First-principles data

Calculations on the reaction MoF6 → MoF5* + F* (opening one of the surface's Si-N bonds) on β-Si3N4(0001) with 6.0 OH and 6.0 NH per nm² (1.50 nm² cell) with r2SCAN+rVV10 (remark: this method missed its lab check on barriers; a lower path may exist; other bonds change too; the slab has a lower form) yield a transition-state energy referenced to the reactants at infinite separation of 2.08 eV.
With r²SCAN, we obtain for an ordered alloy with scandium at a site fraction x = 1/6 on the aluminum sublattice of Al1 N1 in P6<sub>3</sub>mc (wurtzite structure, neutral Al5ScN6 cell of symmetry P31m, in shear on (10-10) along [-12-10], other stresses relaxed) a strain normal to the shear plane at 1.4% shear strain of 0.0 %, a strain normal to the shear plane at 3.5% shear strain of 0.1 %, a strain normal to the shear plane at 7% shear strain of 0.5 %, a strain normal to the shear plane at 10.5% shear strain of 1.0 %, a strain normal to the shear plane at 14% shear strain of 1.7 % and a strain normal to the shear plane at 17.5% shear strain of 2.3 %.